First-principles data

- 0.8 µm of Al2AsSb, doped to 1e15 cm⁻³: VASP (mBJ) reverse breakdown voltage VBR 35.7 V, electron ionisation threshold energy 2.81 eV, electron drift velocity under breakdown conditions 0.553 10⁷ cm/s
- InP film of thickness 1.06 µm and doping density 3 × 10^16 cm^-3: VASP (mBJ) reverse breakdown voltage VBR 47.6 V, base-10 logarithm of the tunnel current density at breakdown -13.3 A/cm², field giving 10⁴ impact ionizations per hole per centimeter 0.437 MV/cm
- 10 µm zinc-blende AlGaN₂ layer doped at 1×10¹⁶ cm⁻³: PBE bands corrected to HSE06 with PBE electron-phonon scattering, in energy-diffusion and device equations reverse breakdown voltage VBR 1990 V, peak electric field at breakdown 3.03 MV/cm
- Al₃InAs₃Sb film of thickness 1.4 µm and doping density 3 × 10^16 cm^-3: VASP (mBJ) reverse breakdown voltage VBR 41.2 V, base-10 logarithm of the tunnel current density at breakdown -13.9 A/cm², electron ionisation threshold energy 2.88 eV, electron drift velocity under breakdown conditions 0.509 10⁷ cm/s
- hexagonal (2H) BN of thickness 6 µm and dopant concentration 1·10¹⁶ cm⁻³: VASP (mBJ) reverse breakdown voltage VBR 3800 V, field at which the electron ionization coefficient α equals 10⁴ cm⁻¹ 9.63 MV/cm, hole impact ionization threshold energy 8.35 eV
- 2H-GaN drift region with a thickness of 8 µm and a doping level of 4 × 10¹⁵ cm⁻³: VASP (PBE) reverse breakdown voltage VBR 1200 V, base-10 logarithm of the tunnel current density at breakdown -2.69 A/cm², hole impact ionization threshold energy 3.05 eV
- 20 µm thick 3C-C layer with a doping concentration of 5 × 10¹⁵ cm⁻³: Quantum ESPRESSO (PBE) reverse breakdown voltage VBR 2270 V, electron drift velocity under breakdown conditions 1.70 10⁷ cm/s, hole impact ionization threshold energy 6.30 eV
- 1 µm of In4AsP3, doped to 1e15 cm⁻³: VASP (PBE) reverse breakdown voltage VBR 24.9 V, base-10 logarithm of the tunnel current density at breakdown 4.06 A/cm², electron ionisation threshold energy 2.70 eV, electron drift velocity under breakdown conditions 0.612 10⁷ cm/s, field giving 10⁴ impact ionizations per hole per centimeter 0.256 MV/cm
- 0.65 µm of Al3InP4, doped to 3e16 cm⁻³: VASP (mBJ) reverse breakdown voltage VBR 48.2 V, electron ionisation threshold energy 3.56 eV, electron drift velocity under breakdown conditions 0.626 10⁷ cm/s
- 6 µm of 2H-SiC, doped to 1e16 cm⁻³: VASP (PBE) reverse breakdown voltage VBR 689 V, peak electric field at breakdown 1.68 MV/cm, field at which the electron ionization coefficient α equals 10⁴ cm⁻¹ 1.77 MV/cm, electron drift velocity under breakdown conditions 1.17 10⁷ cm/s
- 20 µm of 3C-Ga3InN4, doped to 2e15 cm⁻³: PBE bands corrected to HSE06 with PBE electron-phonon scattering, in energy-diffusion and device equations reverse breakdown voltage VBR 2090 V
- doped Ga₄AsP₃ layer (d = 1.5 µm, N = 1·10¹⁵ cm⁻³): VASP (mBJ) reverse breakdown voltage VBR 73.7 V, electron ionisation threshold energy 3.42 eV
- 1.4 µm of GaP, doped to 1.5e16 cm⁻³: VASP (mBJ) reverse breakdown voltage VBR 69.8 V, electron ionisation threshold energy 3.45 eV
- doped (GeSi)(Si) layer (d = 1.52 µm, N = 2·10¹⁵ cm⁻³): VASP (mBJ) reverse breakdown voltage VBR 47.4 V, electron drift velocity under breakdown conditions 0.812 10⁷ cm/s, field giving 10⁴ impact ionizations per hole per centimeter 0.367 MV/cm
- hexagonal (2H) AlGa₃N₄ of thickness 10 µm and dopant concentration 1·10¹⁶ cm⁻³: PBE bands corrected to HSE06 with PBE electron-phonon scattering, in energy-diffusion and device equations reverse breakdown voltage VBR 1920 V, peak electric field at breakdown 2.93 MV/cm
- 2H-BP drift region with a thickness of 9 µm and a doping level of 2 × 10¹⁵ cm⁻³: PBE bands corrected to HSE06 with PBE electron-phonon scattering, in energy-diffusion and device equations reverse breakdown voltage VBR 617 V, peak electric field at breakdown 0.867 MV/cm